At the DD-RSH-CAM level, Sr on In's site in ZnInGaO4 (R3m) (remark: a lower state may be missing; this method missed its lab check on levels) shows a ZPL energy for electron capture by the 0 charge state of 2.80 eV, a dFC (electron capture, initial charge state 0) of 1.22 eV, a mean phonon energy of the q → q − 1 electron-capture transition with q = 0 of 43 meV, a Huang–Rhys factor (lower bound) for electron capture in the 0 charge state of 28.3, a classical ΔEb for nonradiative electron capture at charge 0 of 0.52 eV and a PL peak position for radiative electron capture by the 0 charge state of 1.58 eV.